| compound | symmetry | case | method | remark | dislocation binding energy of the defect with charge +1, positive if attractive [eV] |
|---|---|---|---|---|---|
| GaAs | F-43m | Te on As's site at the Ga core of the Lomer edge dislocation, Burgers vector 1/2⟨110⟩, line along ⟨110⟩, glide plane (001), core structure: 5/7 ring, one defect per 16.0 Å of line | HSE06 on r2SCAN geometries | the same calculation in r2SCAN missed its lab check in Si; includes the potential of a charged line, which depends on the cell; the crystal between the cell's cores is strongly sheared | 0.79 |
| InP (indium phosphide) | F-43m | C substituting for In at the In core of a 30° Shockley partial, Burgers vector 1/6⟨112⟩, line along ⟨110⟩, glide plane (111), core structure: glide set, with its core atoms paired along the line, one defect per 16.7 Å of line | HSE06 on r2SCAN geometries | the same calculation in r2SCAN missed its lab check in Si; includes the potential of a charged line, which depends on the cell | 1.69 |